Cu1 La1 Na2 Si5 Sr3 Zn4 [#186]
functional: r2SCAN+rVV10
elongation of the equilibrium crystal shape: 1
equilibrium crystal shape (ECS) flatness: 3.99
proportion of the equilibrium particle surface occupied by the dominant facet type: 67 %
⟨γ⟩_Wulff: 0.56 J/m2
nanoparticle formation energy (size 5 nm): -0.299 eV per atom
particle sphericity from the Wulff construction: 0.67

BaMg2Ga2N4 [P4/m]
functional: r2SCAN+rVV10
shear modulus: 79 GPa
Young's modulus (Y): 198 GPa

Be2 Mg1 Te4 Zn1 [#82]
functional: HSE06 with spin-orbit coupling where it matters, at 300 K
m*_DOS,h (HSE06): 0.74 m0

wurtzite BeSe [P63mc]
functional: HSE06
computed energy gap: 4.11 eV
experiment: BeSe (F-43m): band gap = 4.2 eV

CsNa2VS4 [I-42m]
functional: r²SCAN
net magnetization: 0.00 μ_B/atom

Co1 La2 Li1 O6 [#14]
functional: r²SCAN
surface V_O formation energy: -0.28 eV

Lu1 Mn2 N1 Si1 [#63]
functional: r²SCAN
theoretical density: 7.96 g/cm3
energy relative to the most stable decomposition products: 172 meV per atom
cohesion energy: 4.91 eV per atom
total DOS at the Fermi energy: 0.31 per eV per atom

Cs1 Ir4 Nd1 Si4 (001) [#129]
functional: r²SCAN
specific surface energy: 0.35 J/m2

Be3 Gd1 Hg16 P1 Se19 [#1]
functional: HSEsol
maximum local moment m_max: 7.00 Bohr magnetons
net magnetization: 0.08 T

Al1 La2 Mn2 Na2 O10 [#139]
functional: r²SCAN
energy relative to the most stable decomposition products: 53 meV per atom
total DOS at the Fermi energy: 0.32 per eV per atom

O6 Ti5 [#8]
functional: r2SCAN+U
shear modulus: 93 GPa
Young's modulus (Y): 232 GPa

As35 Ga18 In17 Mn1 S1 [#6]
functional: r2SCAN+rVV10
maximum local moment m_max: 4.14 Bohr magnetons
net magnetization: 0.00 T
magnetic energy difference ΔE = E_other − EFM (lowest-energy other order): -4 meV per magnetic atom